Relaxed structures from a DFT study of these cases:
- P on Si's site with added H near the interface of nitrided SiO2 on the polar faces of 4H-SiC
- P on Si's site near the interface of nitrided SiO2 on the polar faces of 4H-SiC

They can include metastable forms and reference structures, such as a clean host or a free molecule. Learned potentials proposed many of the starting structures, and made any amorphous part.

A periodic cell (C83H4N13O62PSi121), relaxed in r2SCAN:
284
Lattice="11.0972 0 0 -0.4268 11.089 0 -0.4669 -0.38 26.8402" pbc="T T T"
C 7.984 0.696 0.543
C 2.022 2.055 0.714
C 3.283 7.287 0.698
C 0.206 7.944 0.696
C 10.122 2.935 0.796
C 6.339 6.513 0.759
N 5.003 1.375 0.922
C 1.211 5.055 0.866
N 8.374 8.781 0.895
N 5.404 9.566 0.866
N 2.447 10.246 0.946
N 10.542 10.966 0.903
N 7.093 3.605 0.973
N 4.19 4.282 0.972
N 9.248 5.82 1.014
Si 9.725 1.131 1.309
Si 6.68 1.898 1.349
Si 5.026 7.853 1.282
Si 1.992 8.547 1.341
Si 10.045 9.284 1.304
Si 7.102 10.003 1.257
Si 1.575 0.321 1.365
Si 3.755 2.586 1.363
Si 0.756 3.328 1.421
Si 8.772 4.132 1.438
Si 5.839 4.774 1.44
Si 2.941 5.513 1.429
Si 8.047 7.071 1.413
Si 4.137 10.757 1.365
Si -0.16 6.245 1.476
C 9.68 1.128 3.216
C 6.711 1.848 3.235
C 4.992 7.774 3.193
C 1.99 8.495 3.239
C 10.126 9.235 3.22
C 7.128 10.024 3.188
C 1.577 0.376 3.256
C 3.709 2.59 3.257
C 0.736 3.328 3.284
C 8.827 4.084 3.307
C 5.852 4.823 3.304
C 2.879 5.562 3.293
C -0.121 6.282 3.328
C 7.978 7.051 3.288
C 4.14 10.733 3.253
Si 8.835 10.482 3.848
Si 6.276 0.136 3.878
Si 3.288 0.873 3.901
Si 0.296 1.601 3.88
Si 8.403 2.348 3.89
Si 5.428 3.079 3.894
Si 2.442 3.826 3.902
Si 10.543 4.555 3.928
Si 7.548 5.322 3.939
Si 4.582 6.066 3.903
Si 1.592 6.782 3.924
Si 9.688 7.532 3.914
Si 6.697 8.293 3.863
Si 3.71 9.005 3.866
Si 0.723 9.738 3.881
C 6.278 0.128 5.784
C 3.295 0.895 5.796
C 0.293 1.6 5.779
C 8.413 2.344 5.788
C 5.456 3.059 5.767
C 2.402 3.828 5.767
C 10.542 4.561 5.818
C 7.538 5.314 5.817
C 4.586 6.094 5.772
C 1.597 6.782 5.811
C 9.689 7.532 5.803
C 6.697 8.28 5.774
C 3.71 9.011 5.778
C 0.73 9.744 5.791
C 8.835 10.475 5.759
Si 1.594 0.387 6.38
Si 9.684 1.103 6.39
Si 6.707 1.849 6.408
Si 3.733 2.674 6.427
Si 0.732 3.324 6.386
Si 8.819 4.084 6.407
Si 2.917 5.523 6.439
Si -0.117 6.3 6.411
Si 7.972 7.035 6.418
Si 4.994 7.787 6.412
Si 2.01 8.505 6.42
Si 10.118 9.255 6.41
Si 7.127 9.991 6.404
Si 4.136 10.738 6.406
Si 5.787 4.8 6.451
H 4.146 4.3 7.089
C 1.589 0.42 8.303
C 9.681 1.1 8.278
C 6.689 1.865 8.31
C 3.657 2.535 8.341
C 0.78 3.291 8.309
C 8.845 4.08 8.287
C 5.896 4.827 8.35
C 2.842 5.607 8.326
C -0.137 6.298 8.295
C 7.986 7.049 8.318
C 4.992 7.774 8.315
C 1.998 8.533 8.326
C 10.127 9.265 8.31
C 7.126 9.993 8.305
C 4.141 10.719 8.314
Si -0.135 -0.102 8.946
Si 7.972 0.626 8.938
P 2.03 2.069 8.898
Si 10.088 2.822 8.879
Si 4.138 4.342 8.858
Si 1.17 5.112 8.912
Si 9.265 5.804 8.937
Si 8.413 8.773 8.943
Si 5.422 9.486 8.948
Si 4.992 1.342 8.956
Si 7.141 3.592 8.95
Si 6.28 6.548 8.957
Si 3.283 7.297 8.968
Si 0.293 8.02 8.956
Si 2.442 10.239 8.964
C 2.025 2.079 10.7
C 10.078 2.834 10.726
C -0.116 -0.096 10.848
C 7.984 0.633 10.839
C 4.99 1.364 10.845
C 7.138 3.593 10.845
C 4.143 4.334 10.835
C 1.157 5.11 10.768
C 9.267 5.801 10.844
C 8.412 8.78 10.841
C 6.273 6.552 10.854
C 3.278 7.279 10.877
C 0.277 8.02 10.869
C 5.411 9.486 10.854
C 2.421 10.236 10.873
Si 0.711 3.351 11.159
Si 3.718 2.621 11.449
Si 8.857 4.067 11.45
Si 7.985 7.049 11.448
Si 1.58 0.384 11.506
Si 9.701 1.143 11.451
Si 6.699 1.874 11.454
Si 5.854 4.823 11.475
Si 2.851 5.539 11.49
Si -0.127 6.28 11.501
Si 4.985 7.755 11.507
Si 1.982 8.495 11.5
Si 10.113 9.277 11.486
Si 7.117 9.998 11.464
Si 4.141 10.726 11.476
C 0.742 3.314 12.88
C 9.723 1.17 13.348
C 6.682 1.882 13.322
C 7.997 7.059 13.314
C 3.682 2.608 13.361
C 8.902 4.049 13.369
C 5.902 4.832 13.399
C 2.824 5.503 13.436
C 4.966 7.725 13.43
C 1.966 8.488 13.384
C 10.11 9.312 13.397
C 7.108 10.008 13.354
C 4.135 10.711 13.364
C 1.591 0.419 13.49
C -0.129 6.252 13.455
Si 0.356 1.836 13.91
Si 8.403 2.359 13.941
Si 2.216 3.737 13.895
Si -0.372 4.38 13.906
Si 7.659 5.331 13.936
Si 3.683 8.984 13.944
Si 6.253 0.159 13.96
Si 3.334 0.889 14.009
Si 5.42 3.129 13.993
Si 9.674 7.582 13.971
Si 6.697 8.263 13.987
Si 8.8 10.552 13.959
Si 4.551 5.964 14.065
Si 1.567 6.733 14.095
Si 0.715 9.742 14.08
C 0.738 3.299 15.201
H 6.712 8.259 15.468
O 3.631 0.974 15.635
O 8.385 2.192 15.581
O 7.952 5.453 15.551
O 3.484 8.952 15.568
O 8.55 10.739 15.595
N 6.295 0.41 15.704
O 4.55 5.685 15.707
N 9.502 7.779 15.682
N 5.364 3.106 15.755
N 0.732 9.437 15.83
N 1.633 6.803 15.875
Si 7.918 0.754 16.209
Si 5.05 1.467 16.302
H 0.721 3.277 16.29
Si 2.131 8.446 16.309
Si 8.987 6.322 16.444
Si 5.008 4.498 16.741
O 10.361 5.448 16.709
Si -0.627 8.782 16.711
Si 0.612 6.263 17.191
O 6.126 5.168 17.72
O 0.029 7.692 17.735
O 7.912 0.867 17.788
O 3.912 3.935 17.84
O 8.225 6.771 17.767
O 2.588 8.434 17.836
O 9.75 9.694 17.838
O 4.899 1.52 17.919
Si 6.874 6.346 18.534
O 1.16 5.661 18.617
O 5.954 7.672 18.697
O 0.285 0.648 18.828
Si 3.993 2.595 18.764
O 2.511 1.995 18.979
Si 10.008 10.473 19.227
Si 7.618 0.385 19.293
O 6.028 10.336 19.337
Si 2.467 8.858 19.376
O 2.081 10.428 19.396
Si 1.72 0.744 19.582
O 9.004 -0.235 19.805
Si 5.536 8.831 19.752
O 7.432 5.804 19.943
Si 0.68 6.377 20.036
O 3.947 8.77 20.008
O 7.404 1.736 20.148
O 10.138 6.216 20.122
O 1.429 7.838 20.104
O 4.627 2.813 20.225
O -0.378 9.806 20.562
Si 8.802 5.52 20.761
O 8.926 3.891 20.876
O 6.23 8.436 21.15
O 1.403 0.869 21.18
Si 7.916 2.708 21.353
O 1.188 5.651 21.398
Si 5.125 2.617 21.749
Si 0.204 10.669 21.834
O 6.545 3.385 21.916
O 5.434 1.072 22.153
O 8.568 6.142 22.224
O 7.584 10.423 22.161
O 8.65 1.83 22.503
Si 6.598 9.2 22.51
O 10.517 0.029 22.779
O 3.979 3.119 22.756
O 1.261 9.901 22.794
Si 8.963 0.32 23.006
Si 1.289 5.781 23.003
O 5.296 9.804 23.246
O 2.343 6.922 23.445
Si 5.273 0.235 23.531
Si 7.724 6.609 23.5
O 7.329 8.162 23.464
O 1.828 4.372 23.553
O 6.393 5.702 23.668
O -0.103 6.126 23.738
O 3.711 0.229 23.863
Si 3.18 3.659 24.043
Si 2.032 10.357 24.155
O 8.615 0 24.571
O 4.586 7.314 24.696
O 6.134 0.86 24.774
O 4.196 4.677 24.784
Si 5.294 5.859 24.833
O 8.631 6.532 24.815
Si 2.989 7.524 24.791
O 2.575 9.061 24.927
O 1.498 0.127 25.12
O 2.643 2.529 25.068
Si 10.121 6.047 25.101
O -0.06 2.155 25.206
O 8.263 2.359 25.342
Si 7.595 0.857 25.513
O 9.973 4.463 25.459
Si 1.417 1.648 25.68
Si 9.726 2.905 25.819
O 2.519 6.706 26.12
O -0.293 7.14 26.125
O 6.131 5.862 26.209
H 0.786 4.686 26.615

A periodic cell (C83H4N13O62PSi121, charge +1, net moment 1 μB), relaxed in r2SCAN:
284
Lattice="11.0972 0 0 -0.4268 11.089 0 -0.4669 -0.38 26.8402" pbc="T T T"
C 7.98 0.69 0.538
C 2.024 2.047 0.707
C 3.284 7.276 0.69
C 0.206 7.935 0.684
C 10.126 2.928 0.791
C 6.34 6.501 0.752
N 5.003 1.365 0.921
C 1.213 5.045 0.862
N 8.372 8.773 0.885
N 5.403 9.553 0.861
N 2.449 10.234 0.934
N 10.54 10.957 0.89
N 7.093 3.595 0.974
N 4.192 4.272 0.973
N 9.248 5.811 1.009
Si 7.1 9.995 1.242
Si 1.575 0.309 1.34
Si 9.722 1.122 1.291
Si 6.678 1.89 1.344
Si 5.026 7.839 1.269
Si 1.992 8.537 1.325
Si 10.043 9.275 1.285
Si 4.137 10.744 1.349
Si 3.754 2.576 1.35
Si 0.761 3.318 1.414
Si 8.776 4.123 1.425
Si 5.841 4.764 1.432
Si 2.943 5.503 1.419
Si 8.047 7.063 1.399
Si -0.16 6.236 1.462
C 1.577 0.36 3.234
C 9.674 1.117 3.199
C 6.705 1.845 3.242
C 4.992 7.759 3.192
C 1.991 8.484 3.228
C 10.123 9.225 3.205
C 7.124 10.014 3.179
C 4.14 10.72 3.242
C 3.71 2.578 3.255
C 0.742 3.316 3.288
C 8.83 4.075 3.3
C 5.854 4.814 3.304
C 2.88 5.551 3.292
C -0.121 6.272 3.32
C 7.978 7.043 3.278
Si 0.291 1.577 3.85
Si 8.831 10.47 3.831
Si 6.274 0.127 3.868
Si 3.284 0.854 3.873
Si 8.403 2.34 3.879
Si 5.421 3.077 3.894
Si 2.451 3.817 3.897
Si 10.547 4.545 3.917
Si 7.555 5.316 3.918
Si 4.583 6.052 3.898
Si 1.59 6.775 3.902
Si 9.687 7.526 3.899
Si 6.697 8.284 3.852
Si 3.711 8.993 3.852
Si 0.718 9.725 3.859
C 0.286 1.562 5.738
C 8.829 10.461 5.743
C 6.274 0.128 5.776
C 3.287 0.859 5.778
C 8.407 2.339 5.78
C 5.42 3.081 5.798
C 2.44 3.821 5.793
C 10.558 4.545 5.815
C 7.557 5.311 5.806
C 4.578 6.053 5.791
C 1.588 6.784 5.8
C 9.688 7.524 5.79
C 6.694 8.269 5.766
C 3.715 8.995 5.764
C 0.724 9.724 5.769
Si 0.732 3.27 6.332
Si 1.581 0.354 6.363
Si 9.675 1.086 6.373
Si 6.702 1.848 6.407
Si 3.713 2.585 6.386
Si 8.833 4.072 6.402
Si 5.847 4.816 6.418
Si 2.873 5.558 6.404
Si -0.125 6.295 6.403
Si 7.979 7.039 6.415
Si 4.996 7.777 6.412
Si 2.014 8.514 6.407
Si 10.113 9.248 6.402
Si 7.125 9.984 6.397
Si 4.145 10.716 6.4
C 0.733 3.053 8.213
C 1.605 0.377 8.287
C 9.663 1.082 8.262
C 6.694 1.866 8.303
C 3.667 2.576 8.303
C 8.846 4.082 8.28
C 5.84 4.808 8.313
C 2.933 5.591 8.278
C -0.174 6.363 8.269
C 7.981 7.039 8.314
C 5.007 7.791 8.309
C 2.016 8.551 8.297
C 10.12 9.284 8.301
C 7.126 9.99 8.297
C 4.151 10.729 8.306
H 1.053 4.05 8.515
Si -0.141 -0.102 8.941
Si 7.969 0.616 8.932
Si 5.002 1.351 8.945
P 2.046 2.003 8.874
Si 10.053 2.786 8.868
Si 7.134 3.592 8.938
Si 9.27 5.807 8.941
Si 6.269 6.55 8.948
Si 8.413 8.774 8.941
Si 5.433 9.496 8.947
Si 4.133 4.34 8.965
Si 3.302 7.324 8.967
Si 0.304 8.066 8.961
Si 2.459 10.229 8.954
Si 1.318 5.755 9.122
C 2.036 2.084 10.672
C 10.085 2.847 10.708
C -0.113 -0.083 10.84
C 7.989 0.643 10.83
C 4.993 1.374 10.832
C 7.139 3.606 10.832
C 1.173 5.151 10.816
C 9.278 5.813 10.845
C 6.277 6.554 10.846
C 8.415 8.79 10.838
C 5.419 9.497 10.85
C 4.144 4.342 10.866
C 3.296 7.292 10.881
C 0.276 8.046 10.876
C 2.428 10.244 10.862
Si 0.721 3.369 11.126
Si 9.706 1.155 11.446
Si 6.704 1.883 11.449
Si 8.864 4.078 11.445
Si 7.991 7.059 11.449
Si 1.583 0.388 11.501
Si 3.719 2.614 11.457
Si 5.872 4.835 11.491
Si 2.869 5.569 11.548
Si -0.135 6.315 11.544
Si 5 7.768 11.514
Si 1.988 8.509 11.504
Si 10.11 9.296 11.495
Si 7.123 10.01 11.466
Si 4.146 10.733 11.473
C 0.755 3.332 12.853
C 9.728 1.185 13.339
C 6.686 1.895 13.314
C 8.002 7.071 13.313
C 3.686 2.616 13.358
C 8.909 4.059 13.359
C 5.91 4.843 13.402
C 4.978 7.738 13.435
C 1.973 8.499 13.384
C 10.112 9.329 13.4
C 7.114 10.022 13.351
C 4.141 10.723 13.357
C 1.596 0.43 13.479
C 2.839 5.517 13.463
C -0.127 6.269 13.475
Si 0.362 1.849 13.89
Si 8.408 2.371 13.937
Si 2.22 3.745 13.892
Si -0.365 4.39 13.897
Si 7.671 5.343 13.938
Si 3.689 8.997 13.948
Si 6.259 0.172 13.959
Si 3.338 0.896 14.008
Si 5.426 3.139 13.997
Si 9.673 7.601 13.984
Si 6.706 8.279 13.993
Si 8.805 10.569 13.962
Si 4.568 5.98 14.085
Si 1.574 6.751 14.113
Si 0.719 9.754 14.084
C 0.74 3.304 15.181
O 7.967 5.462 15.549
H 6.724 8.275 15.472
O 3.633 0.983 15.63
O 8.387 2.206 15.574
O 3.49 8.97 15.568
O 8.554 10.759 15.593
N 6.299 0.424 15.698
O 4.573 5.702 15.72
N 9.501 7.797 15.689
N 5.365 3.115 15.752
N 0.737 9.45 15.828
N 1.645 6.82 15.881
Si 7.92 0.771 16.213
Si 5.051 1.476 16.305
H 0.718 3.279 16.269
Si 2.139 8.466 16.318
Si 8.998 6.332 16.45
O 10.377 5.462 16.698
Si -0.623 8.798 16.717
Si 5.021 4.506 16.752
Si 0.622 6.277 17.197
O 6.145 5.166 17.724
O 0.035 7.706 17.735
O 7.91 0.884 17.788
O 3.919 3.943 17.84
O 8.237 6.773 17.773
O 2.595 8.452 17.841
O 9.754 9.712 17.837
O 4.901 1.529 17.917
Si 6.885 6.349 18.542
O 1.17 5.672 18.616
O 5.962 7.673 18.694
O 0.297 0.657 18.831
Si 3.999 2.604 18.77
O 2.519 2.005 18.988
Si 10.016 10.487 19.23
Si 7.622 0.394 19.296
O 6.038 10.339 19.332
Si 2.477 8.868 19.386
O 2.092 10.437 19.406
Si 1.729 0.752 19.592
O 9.012 -0.218 19.803
Si 5.547 8.835 19.75
O 7.443 5.809 19.95
Si 0.691 6.382 20.04
O 3.958 8.774 20.01
O 10.15 6.218 20.124
O 1.437 7.844 20.106
O 7.405 1.743 20.152
O 4.642 2.825 20.225
O -0.374 9.811 20.561
Si 8.814 5.521 20.764
O 8.935 3.893 20.879
O 6.244 8.437 21.146
O 1.408 0.872 21.189
Si 7.924 2.712 21.357
O 1.204 5.648 21.394
Si 5.135 2.619 21.749
Si 0.209 10.669 21.836
O 6.555 3.385 21.927
O 5.434 1.071 22.148
O 8.581 6.144 22.228
O 7.591 10.425 22.16
O 8.661 1.832 22.506
Si 6.606 9.201 22.507
O 10.525 0.027 22.786
O 3.985 3.117 22.754
O 1.265 9.893 22.792
Si 8.971 0.32 23.003
Si 1.3 5.776 22.998
O 5.302 9.802 23.243
O 2.359 6.912 23.443
Si 5.274 0.231 23.523
Si 7.729 6.612 23.497
O 7.336 8.165 23.466
O 1.829 4.366 23.556
O 6.396 5.705 23.664
O -0.093 6.125 23.73
O 3.714 0.221 23.864
Si 3.185 3.656 24.039
Si 2.036 10.347 24.151
O 8.619 0.003 24.572
O 4.594 7.311 24.72
O 6.131 0.861 24.77
O 4.199 4.673 24.786
Si 5.299 5.852 24.829
O 8.634 6.527 24.815
Si 2.995 7.517 24.79
O 2.575 9.052 24.931
O 1.504 0.119 25.122
O 2.649 2.526 25.07
Si 10.126 6.043 25.086
O -0.058 2.147 25.202
O 8.26 2.362 25.347
Si 7.592 0.859 25.5
O 9.982 4.461 25.458
Si 1.421 1.642 25.666
Si 9.729 2.902 25.808
O 2.515 6.693 26.117
O -0.286 7.131 26.119
O 6.139 5.838 26.208
H 0.789 4.674 26.612

A periodic cell (C83H4N13O62PSi121), relaxed in r2SCAN:
284
Lattice="11.0972 0 0 -0.4268 11.089 0 -0.4669 -0.38 26.8402" pbc="T T T"
C 7.984 0.7 0.543
C 2.026 2.059 0.713
C 3.287 7.29 0.694
C 0.209 7.947 0.692
C 10.129 2.939 0.797
C 6.342 6.513 0.759
N 5.006 1.377 0.922
C 1.215 5.058 0.864
N 8.377 8.784 0.891
N 5.409 9.563 0.861
N 2.45 10.249 0.939
N 10.543 10.969 0.898
N 7.096 3.607 0.976
N 4.194 4.285 0.972
N 9.252 5.822 1.011
Si 9.726 1.133 1.306
Si 5.029 7.852 1.28
Si 1.994 8.551 1.335
Si 10.048 9.288 1.3
Si 7.105 10.005 1.254
Si 1.577 0.323 1.36
Si 6.68 1.901 1.354
Si 3.758 2.588 1.362
Si 0.763 3.332 1.426
Si 8.778 4.134 1.436
Si 5.843 4.775 1.44
Si 2.945 5.517 1.423
Si 8.05 7.074 1.408
Si 4.141 10.755 1.357
Si -0.157 6.248 1.472
C 1.578 0.379 3.248
C 9.678 1.131 3.207
C 6.707 1.855 3.246
C 4.996 7.772 3.198
C 1.993 8.5 3.233
C 10.128 9.239 3.216
C 7.13 10.026 3.186
C 4.146 10.729 3.24
C 3.712 2.591 3.258
C 0.746 3.333 3.292
C 8.833 4.086 3.304
C 5.856 4.825 3.307
C 2.884 5.569 3.288
C -0.118 6.285 3.323
C 7.982 7.055 3.283
Si 8.838 10.486 3.845
Si 6.277 0.138 3.877
Si 3.293 0.863 3.883
Si 0.293 1.602 3.878
Si 8.405 2.351 3.891
Si 5.421 3.087 3.908
Si 2.455 3.836 3.906
Si 10.551 4.557 3.933
Si 7.558 5.325 3.926
Si 4.584 6.062 3.905
Si 1.593 6.789 3.909
Si 9.693 7.537 3.91
Si 6.701 8.296 3.861
Si 3.712 9.005 3.862
Si 0.724 9.743 3.883
C 6.281 0.133 5.782
C 3.315 0.849 5.765
C 0.269 1.599 5.758
C 8.404 2.349 5.787
C 5.416 3.087 5.8
C 2.455 3.867 5.778
C 10.559 4.559 5.815
C 7.558 5.32 5.809
C 4.584 6.064 5.795
C 1.588 6.799 5.802
C 9.692 7.537 5.798
C 6.697 8.28 5.772
C 3.715 8.999 5.774
C 0.732 9.753 5.785
C 8.835 10.476 5.756
Si 1.593 0.417 6.405
Si 9.681 1.107 6.387
Si 6.696 1.861 6.413
Si 3.681 2.586 6.416
Si 0.769 3.303 6.415
Si 8.84 4.08 6.405
Si 5.848 4.816 6.418
Si 2.878 5.573 6.409
Si -0.124 6.297 6.409
Si 7.981 7.047 6.417
Si 4.998 7.782 6.415
Si 2.006 8.524 6.418
Si 10.125 9.263 6.408
Si 7.131 9.995 6.403
Si 4.148 10.722 6.404
H 2.013 2.099 7.114
C 1.584 0.358 8.326
C 9.689 1.105 8.276
C 6.702 1.863 8.309
C 3.739 2.605 8.333
C 0.728 3.347 8.331
C 8.83 4.088 8.283
C 5.846 4.819 8.312
C 2.878 5.565 8.298
C -0.131 6.308 8.291
C 7.983 7.044 8.314
C 4.994 7.778 8.312
C 2.006 8.516 8.323
C 10.122 9.263 8.308
C 7.128 9.993 8.303
C 4.14 10.726 8.312
P 2.031 2.084 8.738
Si 7.983 0.628 8.936
Si 10.078 2.833 8.886
Si 7.129 3.592 8.938
Si 1.168 5.113 8.911
Si 9.269 5.805 8.936
Si 6.274 6.547 8.946
Si 8.413 8.772 8.942
Si 5.423 9.493 8.948
Si -0.132 -0.109 8.954
Si 5.007 1.355 8.956
Si 4.148 4.343 8.966
Si 3.29 7.284 8.959
Si 0.293 8.025 8.954
Si 2.443 10.226 8.973
C 2.037 2.08 10.643
C 10.077 2.834 10.729
C 7.986 0.633 10.837
C 4.994 1.361 10.844
C 7.135 3.598 10.835
C 1.168 5.118 10.766
C 9.273 5.802 10.84
C 6.276 6.546 10.844
C 8.415 8.78 10.839
C -0.118 -0.095 10.851
C 4.147 4.338 10.867
C 3.281 7.275 10.869
C 0.28 8.023 10.866
C 5.416 9.484 10.852
C 2.43 10.229 10.876
Si 0.732 3.337 11.131
Si 3.699 2.602 11.438
Si 8.861 4.066 11.446
Si 7.991 7.049 11.444
Si 1.59 0.402 11.477
Si 9.703 1.144 11.451
Si 6.7 1.873 11.45
Si 5.867 4.826 11.487
Si 2.846 5.548 11.504
Si -0.121 6.282 11.497
Si 4.988 7.753 11.5
Si 1.986 8.497 11.498
Si 10.117 9.281 11.486
Si 7.12 9.999 11.463
Si 4.145 10.723 11.476
C 0.749 3.314 12.86
C 9.725 1.171 13.348
C 6.686 1.884 13.319
C 8 7.058 13.31
C 3.684 2.607 13.355
C 8.904 4.05 13.364
C 5.907 4.833 13.401
C 2.828 5.504 13.439
C 4.97 7.724 13.424
C 1.97 8.485 13.382
C 10.113 9.312 13.396
C 7.112 10.009 13.351
C 4.14 10.711 13.363
C 1.595 0.42 13.48
C -0.125 6.252 13.45
Si 0.362 1.836 13.896
Si 8.407 2.36 13.938
Si 2.217 3.733 13.886
Si -0.366 4.377 13.891
Si 7.666 5.331 13.935
Si 3.686 8.984 13.941
Si 6.257 0.16 13.957
Si 3.334 0.888 14.004
Si 5.42 3.128 13.989
Si 9.678 7.582 13.968
Si 6.701 8.264 13.982
Si 8.804 10.553 13.958
Si 4.555 5.966 14.065
Si 1.569 6.733 14.095
Si 0.72 9.746 14.073
C 0.739 3.299 15.186
H 6.712 8.257 15.464
O 3.633 0.974 15.631
O 8.387 2.195 15.579
O 7.956 5.453 15.551
O 3.491 8.947 15.565
O 8.551 10.74 15.594
N 6.298 0.412 15.702
O 4.556 5.689 15.707
N 9.507 7.779 15.679
N 5.364 3.107 15.751
N 0.738 9.438 15.825
N 1.636 6.803 15.874
Si 7.921 0.757 16.207
Si 5.051 1.468 16.299
H 0.719 3.279 16.275
Si 2.135 8.446 16.305
Si 8.991 6.323 16.443
Si 5.012 4.499 16.739
O 10.364 5.449 16.711
Si -0.621 8.784 16.707
Si 0.615 6.263 17.19
O 6.129 5.169 17.719
O 0.033 7.693 17.733
O 7.915 0.872 17.785
O 3.914 3.938 17.837
O 8.227 6.774 17.765
O 2.592 8.434 17.832
O 9.758 9.697 17.834
O 4.9 1.522 17.915
Si 6.877 6.348 18.532
O 1.164 5.663 18.616
O 5.956 7.674 18.695
O 0.283 0.654 18.831
Si 3.995 2.596 18.761
O 2.512 1.997 18.977
Si 10.01 10.475 19.225
Si 7.62 0.386 19.289
O 6.028 10.34 19.332
Si 2.47 8.861 19.371
O 2.08 10.43 19.388
Si 1.721 0.746 19.579
Si 5.537 8.835 19.748
O 9.004 -0.24 19.8
O 7.435 5.808 19.942
Si 0.683 6.38 20.033
O 3.948 8.775 20.005
O 7.409 1.736 20.147
O 10.142 6.218 20.119
O 1.431 7.842 20.101
O 4.629 2.815 20.221
O -0.377 9.809 20.561
Si 8.806 5.522 20.758
O 8.928 3.894 20.872
O 6.232 8.442 21.147
O 1.409 0.869 21.179
Si 7.919 2.711 21.35
O 1.192 5.654 21.395
Si 5.128 2.619 21.744
Si 0.206 10.672 21.833
O 6.548 3.387 21.912
O 5.437 1.074 22.149
O 8.573 6.144 22.222
O 7.588 10.427 22.162
O 8.652 1.835 22.503
Si 6.601 9.204 22.508
O 10.52 0.035 22.778
O 3.982 3.121 22.752
O 1.262 9.903 22.794
Si 8.966 0.325 23.006
Si 1.294 5.784 22.999
O 5.3 9.808 23.246
O 2.349 6.924 23.441
Si 5.276 0.239 23.529
Si 7.729 6.612 23.497
O 7.332 8.165 23.46
O 1.831 4.375 23.55
O 6.398 5.703 23.667
O -0.098 6.129 23.735
O 3.714 0.232 23.86
Si 3.184 3.662 24.039
Si 2.035 10.36 24.153
O 8.617 0.007 24.572
O 4.592 7.316 24.694
O 6.136 0.867 24.771
O 4.2 4.679 24.781
Si 5.298 5.86 24.831
O 8.636 6.536 24.812
Si 2.995 7.527 24.787
O 2.58 9.063 24.925
O 1.502 0.131 25.119
O 2.647 2.532 25.066
Si 10.126 6.05 25.097
O -0.057 2.158 25.205
O 8.266 2.365 25.346
Si 7.596 0.864 25.512
O 9.979 4.467 25.457
Si 1.421 1.652 25.678
Si 9.731 2.909 25.819
O 2.525 6.707 26.116
O -0.288 7.144 26.121
O 6.132 5.86 26.209
H 0.789 4.685 26.614
